Calculated properties

crystal & symmetry & case & theory & computed energy band gap [eV] & experiment \\
\hline
ZnO (zinc oxide) & I4/m, no. 87 & (110)-oriented surface, 17.4-Å-thick slab & vdW-DF2 & 1.23 & bulk ZnO (wurtzite, P63mc): band gap = 3.2 eV \\